Simulation summary

Within HSEsol, tetragonal potassium aluminum telluride (KAlTe2) in I-42d is found to have a calculated band-gap energy of 2.99 eV.
Within r2SCAN+U+rVV10, tetragonal manganese iodide (MnI2) in I-42d is found to have a largest altermagnetic splitting between spin-up and spin-down bands of 0.24 eV and an altermagnetic (AM) stabilisation energy ΔE = min(E_non-AM) − min(EAM) of 7.7 meV per magnetic atom.
monoclinic CoCs3O3F in P21/m was studied in r2SCAN+rVV10, where its net magnetization equals 0.00 μ_B/atom.
Within PBE0, orthorhombic potassium nickel iron fluoride (KNiFeF6) in Pmmm is found to have a PBE0 band gap of 4.64 eV.
rhombohedral manganese cobalt germanide (Mn2Co2Ge) in R-3m was studied in r2SCAN, where its net magnetization equals 0.00 μ_B/atom.
monoclinic LiAsTe2 in Cc was studied in r2SCAN, where its formation enthalpy equals -0.42 eV atom⁻¹.
Within r2SCAN, tetragonal strontium iron aluminum oxide (Sr4FeAlO8) in P4/mmm is found to have a maximum local magnetic moment of 2.84 μ_B, a μ_0M_s of 0.27 T, an absolute DOS spin polarization at EF of 83 % and a ferromagnetic stabilization energy relative to the lowest competing magnetic order of 22.9 meV per magnetic atom.
Within PBE, Li4BO2I3 in P1 is found to have a V/N of 26.7 Å³ per atom.
Within r2SCAN+rVV10, trigonal lithium neodymium selenide (LiNdSe2) in P-3m1 is found to have a density of 5.14 g cm⁻³ and an energy above the convex hull of competing phases of 62 meV/atom.
Within r2SCAN+U, CdMoF6 in R-3 (remark: the magnetic order is undecided) is found to have a net magnetization of 0.25 μ_B/atom.
triclinic SiBS4 in P1 was studied in r2SCAN+rVV10, where its formation enthalpy equals -0.54 eV atom⁻¹.
Within r2SCAN, tetragonal intermetallic Zr5ZnGa2 in I4/mcm is found to have a density of 6.87 g cm⁻³, an energy above the convex hull of competing phases of 12 meV/atom, an E_coh of 4.92 eV atom⁻¹ and a density of states at the Fermi energy of 0.51 per eV per atom.